gallium arsenide, C$_\text{As}$-Se$_\text{As}$, defect charge 0, Cs point symmetry by PBEsol at r2SCAN's lattice => mean distance from C to 4 Ga neighbours (for the defect's C, 64-site cell, one k-point) 2.043 Å
cubic yttria, Zr$_\text{Y}$-O$_\text{i}$, charge +1, C1 symmetry, local vibrational mode: the only one, mainly a stretch of O-O by HSE06 at r2SCAN's lattice (remark: its lab check passed, but had no case like this) => harmonic wavenumber 1003 cm-1
silicon, Bi$_\text{Si}$-Zn$_\text{Si}$, charge 0, spin 1/2, about Cs symmetry, nucleus: Zn with 3 Si at 2.33 to 2.44 Å and 1 Bi at 2.66 Å, part of the defect, 2.44 Å from the atom with the most spin by r2SCAN on HSE06 geometries (remark: probably depends on the cell's size; the isotropic part lacks core polarization) => isotropic ⁶⁷Zn hyperfine coupling a -13.9 MHz, axial ⁶⁷Zn hyperfine coupling b (A∥ = a + 2b) 8.60 MHz
C diffusion along the Mo(110)/Ta-terminated WC-type TaN(0001) coincidence interface, coincidence-site match of 15:14 surface cells, θ = 0.4°, TaN strain 1.4%, -0.7% by DFT (PBEsol) (remark: the same calculation in r2SCAN missed its lab check; an idealized interface) => segregation energy from its most stable site in bulk Mo (negative if bound) -2.12 eV
cubic scandia, Co$_\text{i}$ by DD-RSH-CAM (remark: a lower state may be missing; a charge may not be stable; this method missed its lab check) => lowest stable charge -3 e
fluorinated ($\bar{1}$11) surface of monoclinic HfO$_{2}$ with 18.3 F atoms per nm², surface O atom (bonded to 2 Hf; 3.5 Å below the adsorbate-free surface's top heavy atom) beside intact adsorbed AlMe2(OiPr), 0.76 nm⁻² coverage by HSE06 ΔSCF on r2SCAN+rVV10 geometries (remark: its lab check passed, but had no case like this; the surface is metastable, as it has a lower form; a bond of the surface opens) => core-level O 1s binding energy (from the vacuum level of the adsorbate-free surface, calibrated to one measured line) 536.91 eV, core-level O 1s binding-energy shift (relative to the substrate's own line) -1.04 eV
the reaction Al(CH3)2Cl* → Al(CH3)2* + Cl* on Al-terminated θ-CuAl2(001) precovered with 8.2 Cl per nm², 1.46 nm² cell by rev-vdW-DF2 (remark: this method missed its lab check on clean surfaces' barriers; the surface itself rearranges; the layer rearranges into a higher form than its reference, and a lower one may exist; only an estimate, as no saddle converged; it binds differently on the clean surface) => energy of the transition state less that on the clean surface, both relative to the gas 1.89 eV
aluminum nitride, Ca$_\text{Al}$-Ca$_\text{Al}$, charge +1, spin 3/2, about C1 symmetry, nucleus: Al with 4 N at 1.86 to 1.89 Å, 1.86 Å from the atom with the most spin by DD-PBE0 on HSE06 geometries (remark: the ground state is unsure) => quadrupole coupling eQVzz/h of ²⁷Al 4.13 MHz, net spin on the atom (in its Voronoi cell) -0.003 electrons
loss of one O atom from adsorbed HCOOH to the Ir(100) surface, leaving CHOH* and O* by harmonic transition-state theory on rev-vdW-DF2 (remark: this method missed its lab check on barriers) => log10 of the forward rate constant in s⁻¹ (200 °C) 5.9, log10 of the forward rate constant in s⁻¹ (300 °C) 6.9, log10 of the forward rate constant in s⁻¹ (400 °C) 7.6, log10 of the backward rate constant in s⁻¹ (300 °C, per site at unit coverages) 6.0, log10 of the reaction probability per collision from the gas (300 °C) -2.4
MoCp(CO)2(NO) adsorbed on Mo(110) precovered with 4.6 NH per nm², in-plane cell area 1.75 nm² by r2SCAN+rVV10//rev-vdW-DF2 (remark: the same calculation in rev-vdW-DF2 missed its lab check on clean surfaces; an adsorbed state may be short-lived) => adsorption energy (negative if bound) -6.02 eV
gaseous In(PH3), name: (phosphine)indium by binary-encounter-Bethe (BEB) theory on G0W0 levels//ωB97X-D3(BJ) (remark: not checked against measurements) => electron-impact ionization rate coefficient (Maxwellian electrons, kT = 2 eV) 3.5e-15 m³/s, electron-impact ionization rate coefficient (Maxwellian electrons, kT = 3 eV) 1.2e-14 m³/s, electron-impact ionization rate coefficient (Maxwellian electrons, kT = 5 eV) 3.9e-14 m³/s, electron-impact ionization rate coefficient (Maxwellian electrons, kT = 10 eV) 1.2e-13 m³/s
adsorbed CH$_{3}$CHCH$_{3}$ on Si/Ti-terminated Ti$_{5}$Si$_{3}$(0001) by optB88-vdW//rev-vdW-DF2 (remark: the same calculation in rev-vdW-DF2 missed its lab check; the program warned about an electronic state) => formation energy (against CH4(g) and H2(g)) 0.50 eV
corundum (aluminum oxide), C$_\text{Al}$-Va$_\text{Al}$, charge +2, spin 2, about C1 symmetry, nucleus: C with 3 O at 1.28 to 1.29 Å, part of the defect, 6.86 Å from the atom with the most spin by r2SCAN on HSE06 geometries (remark: the ground state is unsure) => net spin on the atom (in its Voronoi cell) -0.001 electrons
the reaction Ni(CH2CHCH2)(Cp)* → Ni(cyclo[CCHCHCHCH])(CH2CHCH2)* + H* on Al/Ni-terminated NiAl(110) precovered with 0.6 Ni(Cp) per nm², 1.64 nm² cell by harmonic transition-state theory on rev-vdW-DF2 (remark: this method missed its lab check on clean surfaces' barriers; an adsorbate's ring lies on the surface, and has nearly left its metal; DFT didn't follow the whole path) => log10 of the backward rate constant in s⁻¹ (300 °C, per site at unit coverages) -1.1
cubic ruthenium monosilicide [#221], vacancy-mediated Sn diffusion, substitutional on the Si site, paired with a Si vacancy, chemical potentials limited by the elemental phases or spontaneous vacancy formation, competing compounds neglected by RPBE on r2SCAN geometries (remark: the same calculation in r2SCAN missed its lab check; diffusion in real samples may be far faster) => activation energy of diffusion with equilibrium vacancies (Ru-rich) 1.99 eV, activation energy of diffusion with equilibrium vacancies (Si-rich) 2.46 eV
amorphous InGaZnO_x (In/Ga/Zn molar ratio 2/1/3), Zn atom (bonded to 4 O and 1 H; to 4 O without the defect; 2.22 Å from the defect) at an O vacancy with one H 3.7 Å away (charge +1; as H on metal; the missing O was bonded to 3 In and 2 Zn; the metals nearest to the vacant site are Zn at 2.2 Å, In at 2.2 Å, In at 2.3 Å, In at 2.5 Å and Zn at 2.5 Å) by r2SCAN meta-GGA (remark: such values missed their lab check; a learned potential made the glass) => quadrupole coupling C_Q of ⁶⁷Zn 20.5 MHz, field-gradient asymmetry η 0.31
tetragonal pentatungsten trisilicide [#140], W$_\text{i}$ by RPBE (remark: the same calculation in r2SCAN missed its lab check on diffusion in compounds; its lowest form is W on Si's site plus Si interstitial; a lower path may exist; the path runs obliquely to this direction) => migration barrier (in the basal plane) 1.96 eV, activation energy of diffusion, formation plus migration (in the basal plane, stoichiometric crystal at 300 °C) 6.67 eV, migration barrier counted from the lowest metastable state on its path (in the basal plane) 1.71 eV, saddle-point energy relative to the unreconstructed defect (in the basal plane) 1.19 eV
4H-silicon carbide, Al$_\text{Si}$-Al$_\text{Si}$, 4H polytype, charge -1, spin 1/2, on the hexagonal site of Si and the hexagonal site of Si, about Cs symmetry, nucleus: Si with 4 C at 1.85 to 1.90 Å, 3.57 Å from the atom with the most spin, mean of 4 alike by r2SCAN on HSE06 geometries => net spin on the atom (in its Voronoi cell) -0.001 electrons
low-density amorphous InGaZnO$_{4}$ (5.53 g/cm³), O atom (bonded to 1 In, 1 Ga and 1 Zn; 3.23 Å from the defect) at two interstitial H from a split H2 (charge 0; as one H on metal and a hydroxyl; the metals nearest to either H are Zn at 1.6 Å, Ga at 2.4 Å, Zn at 2.5 Å, Ga at 2.6 Å and Zn at 2.7 Å) by HSE06 on r2SCAN geometries (remark: such values missed their lab check; a learned potential made the glass) => quadrupole coupling C_Q of ¹⁷O 6.11 MHz
post-reaction complex of the ligand exchange ZrF$_{4}$ + GeH$_{4}$ → ZrHF$_{3}$ + GeH$_{3}$F in the gas phase, spin singlet by PW6B95-D3(BJ)//ωB97X-D3(BJ) (remark: not checked against measurements) => enthalpy at 298 K relative to the separated reactants 107.5 kJ/mol
Br adsorbed on free-standing single-layer 2H-MoTe$_{2}$ by rev-vdW-DF2 (remark: not checked against measurements) => binding energy of the free neutral atom to the sheet (positive if bound) 1.24 eV
baddeleyite (zirconium dioxide), Ga$_\text{Zr}$-Sc$_\text{Zr}$, charge -1, spin 1/2, about C1 symmetry, nucleus: Ga with 6 O at 1.92 to 2.11 Å, part of the defect, 2.11 Å from the atom with the most spin by r2SCAN on HSE06 geometries (remark: this charge is never the stable one) => quadrupole coupling eQVzz/h of ⁶⁹Ga 19.0 MHz, net spin on the atom (in its Voronoi cell) -0.008 electrons
amorphous In-Zn mixed oxide with a molar In-to-Zn ratio of 5:1, In atom (bonded to 6 O; 2.80 Å from the defect) at interstitial H (charge -1; as H on metal; nearest metals In at 1.8 Å, In at 2.1 Å, In at 2.8 Å, In at 3.1 Å and In at 3.2 Å) by r2SCAN meta-GGA (remark: such values missed their lab check, which had only other elements; a learned potential made the glass; usually not the lowest form at this charge) => quadrupole coupling C_Q of ¹¹⁵In 171 MHz, field-gradient asymmetry η 0.62
amorphous SiOCN (hydrogen content 11 at.%, cell composition Si$_{40}$O$_{40}$N$_{18}$C$_{10}$H$_{14}$), reaction Si-N + HBr → Si-Br + H-N of one molecule with one Si-N bond, single representative site, d(Si–N) = 1.73 Å, attacked Si coordination: 3 O + 1 N, leaving N coordination: 3 Si, ∠Si–N–Si = 115° and 122° to the breaking bond by r2SCAN on r2SCAN+rVV10 geometries (remark: barely checked against measurements; the glass is a bond-switching model; probably about 0.2 eV too low, to judge by coupled cluster on molecules; the highest of 2 saddles) => transition-state energy (relative to the free gas and the empty glass) 2.23 eV, activation barrier (from the molecule's lowest state beside the bond) 2.38 eV
the aqueous conversion of [Fe(NO3)(OH)(H2O)4] (octahedral, quintet, ligand bound by 1 O) to [Fe(NO3)(OH)(H2O)3] (octahedral, quintet, ligand bound by 2 O), balanced by liquid water; ligand, in any protonation state: nitrate by LC-ωPBE-D3(BJ)/SMD//B3LYP-D4 with no outer waters (remark: not checked against measurements) => standard Gibbs energy change at 25 °C -14.5 kJ/mol
alpha-quartz germania, Hf$_\text{Ge}$-N$_\text{O}$, lowest-energy structure taken separately for each charge by HSE06 hybrid DFT (remark: the pair may not be bound; not checked against measurements) => lowest principal value of the elastic dipole (positive if it expands the crystal) (charge -1, Fermi level at the valence band top) 2.0 eV, middle principal value of the elastic dipole (positive if it expands the crystal) (charge -1, Fermi level at the valence band top) 4.7 eV, highest principal value of the elastic dipole (positive if it expands the crystal) (charge -1, Fermi level at the valence band top) 8.7 eV
AlH(CH$_{3}$)$_{2}$ adsorbed on Al-terminated Al$_{3}$Ta(110) precovered with 17.2 F per nm², in-plane cell area 1.4 nm² by r2SCAN+rVV10//rev-vdW-DF2 (remark: the same calculation in rev-vdW-DF2 missed its lab check on clean surfaces; the surface itself rearranges; an adsorbed state may be short-lived; it may split as it lands; the layer has a lower arrangement that the search missed; may include a further rebuilding of the surface; the layer is metastable) => adsorption energy (negative if bound) -0.55 eV
pristine GaN(10$\bar{1}$0), Cl atom (bonded to Ga of the surface) of reacted Cl2 (split into Cl (on N) and Cl (on Ga)), 1.01 nm⁻² coverage by r2SCAN ΔSCF on r2SCAN+rVV10 geometries (remark: not checked against measurements; other products may be lower) => core-level Cl 2p3/2 binding-energy shift (relative to Cl bonded to Cl in gaseous Cl2) -4.52 eV, initial-state part of the Cl 2p3/2 shift (relative to Cl bonded to Cl in gaseous Cl2) -2.49 eV, final-state (screening) part of the Cl 2p3/2 shift (relative to Cl bonded to Cl in gaseous Cl2) -2.03 eV
amorphous In-Ga mixed oxide with a molar In-to-Ga ratio of 1:5, O atom (bonded to 1 In and 2 Ga; 3.84 Å from the defect) at interstitial H (charge -1; as H on metal; nearest metals Ga at 1.6 Å, Ga at 2.9 Å, In at 3.4 Å, In at 3.4 Å and Ga at 3.5 Å) by HSE06 on r2SCAN geometries (remark: such values missed their lab check; a learned potential made the glass; usually not the lowest form at this charge) => quadrupole coupling C_Q of ¹⁷O 6.23 MHz
porous carbon-doped oxide (SiCOH) with a methyl-to-silicon ratio of 2:3 (Si$_{27}$C$_{18}$O$_{45}$H$_{54}$ supercell), one NO molecule, at one supercell's bottleneck, with a closest N–H contact of 2.71 Å and its centre 2.66 Å from the nearest atom of the empty host by transition-state theory on r2SCAN+rVV10 (remark: not checked against measurements; the glass is a bond-switching model; the search can miss sites where the gas takes an electron or reacts; the top is approximate, as no saddle converged; uncertain by an order of magnitude or more; a real film may be far more permeable) => log10 of the permeability in mol/(m s Pa) (that cell's, dilute gas, 25 °C) -10.6, log10 of the permeability in mol/(m s Pa) (that cell's, dilute gas, 200 °C) -11.5, log10 of the permeability in mol/(m s Pa) (that cell's, dilute gas, 400 °C) -11.8
ZnO:Lu (P6₃mc) with [Lu] = 5.9×10²⁰ cm⁻³ (1.39% of Zn sites), regularly spaced neutral dopants, constrained to the pristine r2SCAN cell, no SO coupling by LAK on r2SCAN geometries (remark: not checked against measurements) => Fermi level above the conduction band edge (undoped host with as many electrons in rigid bands) 0.835 eV, density of states at the Fermi level (undoped host with as many electrons in rigid bands) 1.4e+21 per eV per cm³
the reaction C2H2* → CHC* + H* on Rh(100) by harmonic transition-state theory on rev-vdW-DF2 (remark: this method missed its lab check on barriers) => log10 of the forward rate constant in s⁻¹ (200 °C) 6.3, log10 of the forward rate constant in s⁻¹ (300 °C) 7.5, log10 of the forward rate constant in s⁻¹ (400 °C) 8.4, log10 of the backward rate constant in s⁻¹ (300 °C, per site at unit coverages) 6.8, log10 of the reaction probability per collision from the gas (300 °C) 0.0